Q: What does mBJ give for Sr2Sc2O5 in P4/mmm (-3% uniaxial deformation along [100], cell otherwise fixed)?
A: The electron effective mass is 0.86 m0.

Q: What does HSE give for ordered Si0.5Ge2.5N4 in Pm (shear strain of +3.6% between the [001] and [010] directions)?
A: The electron effective mass is 0.30 m0.

Task: estimate the SCAN+rVV10 result for KNiSbBr2Cl4 in C2.
Answer: electron effective mass 4.38 m0

Q: What does r²SCAN give for Xe in Im-3m (+3.6% shear strain between [001] and [110])?
A: The electron effective mass is 0.46 m0.

Q: What does rev-vdW-DF2 give for PtS2Cl6 in P-1?
A: The electron effective mass is 0.69 m0.

Task: estimate the SCAN result for a free-standing 2D crystal of ordered Sb2S1.5Se1.5 (biaxial in-plane strain ε = +4%).
Answer: electron effective mass 0.18 m0

Task: estimate the DFT-LDA result for MgSiO3 in P2_1/c (under biaxial strain of +1% in the (100) plane).
Answer: electron effective mass 0.43 m0

Q: What does r²SCAN give for LaAlP2O6 in R-3m (remark: doubtful)?
A: The electron effective mass is 8.74 m0.

Q: What does GGA-PBEsol give for KTlI2 in R-3m (at 8 GPa)?
A: The electron effective mass is 0.81 m0.

Q: What does DFT-LDA give for BaCuSF in P4/nmm?
A: The electron effective mass is 0.48 m0.

Q: What does rVV10 give for C4H11NO2S in Pmn2_1 (shear strain of +3.38% between the [100] and [001] directions)?
A: The electron effective mass is 0.99 m0.

Task: estimate the GGA-PBEsol result for Li5RuO4 in C2/m (remark: doubtful: the gap is so narrow that the bands may be inverted).
Answer: electron effective mass 1.79 m0

Task: estimate the r²SCAN result for Ga2Al4Sb3As3 in Cm.
Answer: electron effective mass 0.10 m0

Q: What does DFT-LDA give for SiF4 in C2/c (on the lattice of GeF4)?
A: The electron effective mass is 1.44 m0.

Q: What does HSE give for TiPdPb in F-43m?
A: The electron effective mass is 0.69 m0.

Task: estimate the DFT-LDA result for Mg2CdZnS4 in P3m1 (under biaxial strain of +1.2% in the (0001) plane).
Answer: electron effective mass 0.19 m0